First-principles data

| Compound | Symmetry | Case | Method | Share of the lattice thermal conductivity that is tunnelling between modes at 300 K by the Boltzmann equation in a learned potential [%] | Share of the heat-carrying phonons' scattering that is by four-phonon collisions at 300 K by the Boltzmann equation in a learned potential [%] | Free path beyond which half of the heat is carried at 300 K by the Boltzmann equation in a learned potential [nm] | Lattice thermal conductivity along a at 300 K by the Boltzmann equation in a learned potential [W/(m K)] | Lattice thermal conductivity along b at 300 K by the Boltzmann equation in a learned potential [W/(m K)] | Lattice thermal conductivity along c at 300 K by the Boltzmann equation in a learned potential [W/(m K)] |
|---|---|---|---|---|---|---|---|---|---|
| MgAl3SiAs5 | P1 | temperature: 300 | Boltzmann equation in PET-MAD, on a structure that the potential relaxed and DFT didn't | 0.23 | 9.8 | 299.9 | 34.26 | 33.89 | 33.31 |
| MgTiAs₂O₈ | Cmmm | temperature: 300, grain: 20 | Boltzmann equation in PET-MAD, on a structure that the potential relaxed and DFT didn't | 2.58 | 4.8 | 52.0 | 11.71 | 21.55 | 24.22 |
| BaGe₂As₂ | P4₂mc | temperature: 300 | Boltzmann equation in PET-MAD, on a structure that the potential relaxed and DFT didn't | 9.00 | 9.8 | 33.0 | 1.45 | 1.45 | 1.51 |
| ZnInGaAl₂As₄Se | R3m | temperature: 300 | Boltzmann equation in PET-MAD, on a structure that the potential relaxed and DFT didn't | 0.90 | 13.2 | 92.3 | 16.51 | 16.51 | 8.46 |
| CsCuGeTe₂Se | P4cc | temperature: 300 | Boltzmann equation in PET-MAD, on a structure that the potential relaxed and DFT didn't | 57.69 | 15.7 | 2.7 | 0.21 | 0.21 | 0.44 |
| ZnGa3GeP5 | P1 | temperature: 300 | Boltzmann equation in PET-MAD, on a structure that the potential relaxed and DFT didn't | 0.00 | 11.0 | 428.0 | 51.21 | 49.72 | 50.39 |
| K₂ZnV₂O₇ | P4̄2₁m | temperature: 300 | Boltzmann equation in PET-MAD, on a structure that the potential relaxed and DFT didn't | 44.10 | 18.9 | 4.6 | 1.00 | 1.00 | 0.56 |
| Mg₄GeW₂O₁₂ | R3̄ | temperature: 300 | Boltzmann equation in PET-MAD, on a structure that the potential relaxed and DFT didn't | 7.68 | 2.9 | 37.7 | 7.68 | 7.68 | 6.09 |
| CuPt₂RhO₆ | C2/m | temperature: 300 | Boltzmann equation in PET-MAD, on a structure that the potential relaxed and DFT didn't | 0.33 | 3.9 | 99.4 | 53.17 | 43.01 | 18.39 |
| CaLu2O4 | Fd-3m | temperature: 300 | Boltzmann equation in PET-MAD, on a structure that the potential relaxed and DFT didn't | 3.45 | 4.4 | 149.6 | 13.34 | 13.34 | 13.34 |
| K2YHf2O2N3 | R-3m | temperature: 300 | Boltzmann equation in PET-MAD, on a structure that the potential relaxed and DFT didn't | 3.14 | 12.1 | 15.8 | 10.87 | 10.87 | 2.06 |
| LaSeS | P2₁/c | temperature: 300 | Boltzmann equation in PET-MAD, on a structure that the potential relaxed and DFT didn't | 6.08 | 5.3 | 17.1 | 2.18 | 2.50 | 2.29 |